OH/H-terminated Si(100)-(2×1) (one of each per dimer, all OH on the same side of the dimer row), reaction aniline → NHPh* + H* (by N-H scission, opening one of the surface's Si-Si bonds), 1.18 nm² cell | HSE06-D3(BJ)//r²SCAN+rVV10 (remark: r2SCAN+rVV10 missed its lab check on barriers; the saddle covers only part of the step) | barrier height measured from the adsorbed state 1.23 eV | transition-state energy relative to the separated reactants 0.40 eV
low-cristobalite SiO$_2$(101) with 4.9 single silanol groups per square nanometre, reaction O-SiMe3* + N2O → O-SiMe2(OMe)* + N2 (oxidant's insertion; following O-H* + SiMe3(NMe2) → O-SiMe3* + HNMe2; the grafted Si is bonded to one O of the surface), 1.63 nm² cell | ωB97M-V//r²SCAN+rVV10 with a CCSD(T) cluster correction (remark: not checked against measurements) | ΔE‡ (from the adsorbed state) 2.77 eV | transition-state energy relative to the separated reactants 2.44 eV | energy barrier of the reverse surface reaction, from adsorbed products 6.23 eV | overall energy barrier including desorption (largest rise from any state to a later one) 2.77 eV